La3RhIrPdSn3 in P-6, 193Ir Mössbauer spectrum
functional: r²SCAN
quadrupole splitting (Ir): 7.26 mm/s
field gradient Vzz (Ir): 47.1 ×10²¹ V/m²
field gradient's asymmetry (Ir): 0.00

rhombohedral Bi2Sn3Se6 in R-3m, hole carriers
functional: HSE06 + SOC
highest power factor over relaxation time (300 K): 21 ×10¹⁰ W/(m K² s)
highest power factor over relaxation time (600 K): 38 ×10¹⁰ W/(m K² s)
highest power factor over relaxation time (900 K): 47 ×10¹⁰ W/(m K² s)

monoclinic FeAuO in Cm
functional: r²SCAN
elastic constant (C46): 3.3 GPa

monoclinic Hf2Ni6Pt in C2/m
functional: r²SCAN
field gradient Vzz (Hf): 8.50 ×10²¹ V/m²
quadrupole coupling size (Hf): 693 MHz
highest NQR line (Hf): 138 MHz
field gradient Vzz (Pt): -24.4 ×10²¹ V/m²
field gradient's asymmetry (Pt): 0.71

hexagonal copper diselenide (CuSe2) in P63/mmc
functional: r²SCAN
daylight through a 10 nm film: 51 %

triclinic AgPu(PO4)2 in P-1
functional: r2SCAN+U
net moment: 0.00 μB per atom

RbLi2Au2Sb2 in R-3m
functional: r2SCAN+rVV10
field gradient Vzz (Au): 23.5 ×10²¹ V/m²

La4SiO8 in Pnma, N on O's site, site 4c at 0.34 0.25 0.76, in the growth that favours it most
functional: r2SCAN with HSE06 band edges
formation energy with Fermi level in mid gap: 0.96 eV